{"formula": "orthorhombic lanthanum bismuth sulfide (La₃BiS₆)", "sg": "#31", "xc": "HSE", "calculated lowest direct bandgap [eV]": 2.02}
{"formula": "BaBeSi2O6", "sg": "P21", "xc": "HSE", "calculated lowest direct bandgap [eV]": 7.08}